DFT results

formula & space group & theory & result \\
\hline
MnBa$_3$N$_3$ & P6$_3$/m & r2SCAN & net magnetic moment μ 0.00 μ_B/atom \\
CrH$_2$Br$_6$ & C2/c & r2SCAN+U+rVV10 & avg. Bader vol. (Cr) 10.0 Å^3; avg. Bader vol. (H) 5.6 Å^3; avg. Bader vol. (Br) 35.8 Å^3 \\